First-principles data

r²SCAN gives TaIrB3 (space group Cmcm) an incompressibility of 329 GPa.

r²SCAN predicts that orthorhombic Y3Cu4Si4 (yttrium copper silicide) (space group Immm) has a real part of the dielectric constant at a wavelength of 633 nm of 6.1 and an imaginary permittivity ε″ at 633 nm of 19.

r²SCAN gives tetragonal Ca-Ag-Ga-Al compound Ca2Ag3Ga4Al (space group P-4m2) an unscreened intraband plasma energy of 5.95 eV, a minimum unscreened plasma energy over polarizations of 5.08 eV, an energy of the lowest plasmon mode of 12.43 eV, a plasmonic quality factor −ε1/ε2 at 633 nm of 0.77, a solar-weighted absorptance of an optically thick sample of 31 % and a light transmittance τv of a 10 nm layer of 39 %.

r²SCAN gives hexagonal Au-Zn compound AuZn5 (space group P-62m) a Fermi-level DOS including spin-orbit effects of 0.15 per eV per atom.

r²SCAN gives La2IrPd3Al4 (space group P-4m2) an interband part of Im ε(ω) at a photon energy of 3 eV of 7.1 and an interband part of Im ε(ω) at a photon energy of 5 eV of 6.5.

r²SCAN gives cubic Ti-Cr-Co compound Ti2CrCo (space group Fm-3m) an interband part of Im ε(ω) at a photon energy of 3 eV of 16 and an interband part of Im ε(ω) at a photon energy of 5 eV of 9.4.

r²SCAN predicts that monoclinic Y8P4Se3 (space group C2/m) has an elastic constant C46 of -0.8 GPa.

r2SCAN+rVV10 shifted to the HSE06 gap predicts that monoclinic K(NH3)2I (space group C2/c) has a refractive index at 589 nm nearly normal to the bc plane of 1.67, a refractive index along the b axis at 589 nm of 1.69 and a refractive index n for 589 nm light polarised at 4° to the c axis of 1.73.

r²SCAN gives Ca2Rh5ZnAs2 (space group P4/mbm) a formation energy from the elements of -0.6 eV atom⁻¹.

r²SCAN predicts that Ca2Ag3AlSn4 (space group P-4m2) has a DOS at EF of 0.21 per eV per atom.

r²SCAN gives tetragonal Hf-Co-Cu compound HfCo2Cu (space group P4/mmm) a total magnetic moment per atom of 0.2 Bohr magnetons per atom.

r²SCAN predicts that rhombohedral Sr-La-Pt compound SrLa2Pt (space group R3m) has an interband part of Im ε(ω) at a photon energy of 0.5 eV of 68, an interband part of Im ε(ω) at a photon energy of 0.75 eV of 40, an interband part of Im ε(ω) at a photon energy of 1 eV of 30, an interband part of Im ε(ω) at a photon energy of 1.25 eV of 24, an interband part of Im ε(ω) at a photon energy of 1.5 eV of 17 and an interband part of Im ε(ω) at a photon energy of 2 eV of 11.